Formula & Symmetry & Functional & Result \\
\hline
thallium copper manganese sulfide TlCuMnS2 & I-4m2, no. 119 & r2SCAN shifted to the HSE06 gap & refractive index n (λ → ∞) 2.83; high-frequency relative permittivity 8.02; refractive index at a wavelength of 589 nm 3.30; long-wavelength birefringence 0.142; birefringence at a wavelength of 589 nm 0.236; photon energy at which the direct absorption coefficient reaches 1 μm⁻¹ 2.20 eV \\
InNbO4 & Cmmm & r2SCAN shifted to the HSE06 gap & refractive index n (λ → ∞) 2.17; high-frequency relative permittivity 4.69; refractive index at a wavelength of 589 nm 2.23; long-wavelength birefringence 0.232; birefringence at a wavelength of 589 nm 0.252; Abbe's number 24 \\
Mg$_{2}$V$_{3}$O$_{8}$ & P6$_{3}$mc & r2SCAN+U shifted to the HSE06 gap & refractive index n (λ → ∞) 2.24; high-frequency relative permittivity 5.00; refractive index at a wavelength of 589 nm 2.43; long-wavelength birefringence 0.365; birefringence at a wavelength of 589 nm 0.547; photon energy at which the direct absorption coefficient reaches 1 μm⁻¹ 2.48 eV \\
LiInTeSe & Cc & r2SCAN+rVV10 shifted to the HSE06 gap & refractive index n (λ → ∞) 2.47; high-frequency relative permittivity 6.12; refractive index at a wavelength of 589 nm 2.74; long-wavelength birefringence 0.013; birefringence at a wavelength of 589 nm 0.065; photon energy at which the direct absorption coefficient reaches 1 μm⁻¹ 2.36 eV \\
Ca2AlF8 & C2/m & r2SCAN shifted to the HSE06 gap & refractive index n (λ → ∞) 1.73; high-frequency relative permittivity 3.01; refractive index at a wavelength of 589 nm 2.50; long-wavelength birefringence 0.734; birefringence at a wavelength of 589 nm 1.987; photon energy at which the direct absorption coefficient reaches 1 μm⁻¹ 1.94 eV \\
α-Sn2P2O7 & P21/c & r2SCAN shifted to the HSE06 gap & refractive index n (λ → ∞) 1.83; high-frequency relative permittivity 3.34; refractive index at a wavelength of 589 nm 1.87; long-wavelength birefringence 0.037; birefringence at a wavelength of 589 nm 0.041; Abbe's number 26 \\
SrHfVO5 & C2/c & r2SCAN+U shifted to the HSE06 gap & refractive index n (λ → ∞) 1.94; high-frequency relative permittivity 3.77; refractive index at a wavelength of 589 nm 1.99; long-wavelength birefringence 0.082; birefringence at a wavelength of 589 nm 0.086; photon energy at which the direct absorption coefficient reaches 1 μm⁻¹ 2.75 eV \\
Mg$_{2}$SiTe$_{4}$ & I$\bar{4}$2m & r2SCAN+rVV10 shifted to the HSE06 gap & refractive index n (λ → ∞) 2.46; high-frequency relative permittivity 6.07; refractive index at a wavelength of 589 nm 2.67; long-wavelength birefringence 0.073; birefringence at a wavelength of 589 nm 0.069; photon energy at which the direct absorption coefficient reaches 1 μm⁻¹ 2.84 eV \\
Cs$_{4}$CaBr$_{6}$ & R$\bar{3}$c & r2SCAN+rVV10 shifted to the HSE06 gap & refractive index n (λ → ∞) 1.68; high-frequency relative permittivity 2.82; refractive index at a wavelength of 589 nm 1.71; long-wavelength birefringence 0.010; birefringence at a wavelength of 589 nm 0.011; Abbe's number 37 \\
C$_{17}$H$_{15}$N$_{3}$OS & P$\bar{1}$ & r2SCAN+rVV10 shifted to the HSE06 gap & refractive index n (λ → ∞) 1.94; high-frequency relative permittivity 3.75; refractive index at a wavelength of 589 nm 2.07; long-wavelength birefringence 0.669; birefringence at a wavelength of 589 nm 0.890; photon energy at which the direct absorption coefficient reaches 1 μm⁻¹ 2.80 eV \\
Ac$_{2}$MgGeO$_{6}$ & P4/mmm & r2SCAN shifted to the HSE06 gap & refractive index n (λ → ∞) 2.01; high-frequency relative permittivity 4.04; refractive index at a wavelength of 589 nm 2.04; long-wavelength birefringence 0.011; birefringence at a wavelength of 589 nm 0.012; Abbe's number 50 \\
Na$_{2}$YNpTe$_{4}$ & P2/m & r2SCAN+rVV10 shifted to the HSE06 gap & refractive index n (λ → ∞) 2.62; high-frequency relative permittivity 6.87; refractive index at a wavelength of 589 nm 3.11; long-wavelength birefringence 0.280; birefringence at a wavelength of 589 nm 0.739; photon energy at which the direct absorption coefficient reaches 1 μm⁻¹ 1.83 eV \\
Fr2NaPbF6 & Fm-3m & r2SCAN shifted to the HSE06 gap & refractive index n (λ → ∞) 1.75; high-frequency relative permittivity 3.06; refractive index at a wavelength of 589 nm 1.53; photon energy at which the direct absorption coefficient reaches 1 μm⁻¹ 1.52 eV; theoretical blueshift of the absorption onset from the bandgap 0.27 eV; photon energy at which the direct absorption coefficient reaches 10 μm⁻¹ 1.52 eV \\
BaCu$_{2}$(PO$_{4}$)$_{2}$ & P$\bar{1}$ & r2SCAN shifted to the HSE06 gap & refractive index n (λ → ∞) 1.68; high-frequency relative permittivity 2.83; refractive index at a wavelength of 589 nm 1.71; long-wavelength birefringence 0.047; birefringence at a wavelength of 589 nm 0.055; Abbe's number 32 \\
KEuAsO$_{4}$ & P2$_{1}$/m & r2SCAN shifted to the HSE06 gap & refractive index n (λ → ∞) 1.74; high-frequency relative permittivity 3.01; refractive index at a wavelength of 589 nm 1.91; long-wavelength birefringence 0.065; birefringence at a wavelength of 589 nm 0.120; photon energy at which the direct absorption coefficient reaches 1 μm⁻¹ 2.18 eV \\
C$_{5}$H$_{4}$O$_{2}$N$_{2}$ & P2$_{1}$ & r2SCAN+rVV10 shifted to the HSE06 gap & refractive index n (λ → ∞) 1.76; high-frequency relative permittivity 3.09; refractive index at a wavelength of 589 nm 1.80; long-wavelength birefringence 0.419; birefringence at a wavelength of 589 nm 0.457; Abbe's number 27 \\